Computed values

Task: estimate the DFT-HSE06 result for NaPr2RuO6 (P2_1/c, monoclinic) (remark: 4f levels left out).
Answer: theoretical least direct gap 2.86 eV